Within HSE06 on r2SCAN geometries, a Zn atom (bonded to 3 O; 2.56 Å from the defect) at an O vacancy holding two H (charge +2; as one H on metal and a hydroxyl; the missing O was bonded to 1 Ga and 2 Zn; nearest metals Ga at 1.8 Å, Zn at 2.5 Å, Zn at 2.8 Å, In at 3.1 Å and Ga at 3.7 Å) in amorphous InGaZnO4 of low density (4.75 g/cm³) (remark: such values missed their lab check; a learned potential made the glass) is found to have a ⁶⁷Zn C_Q of 54.4 MHz.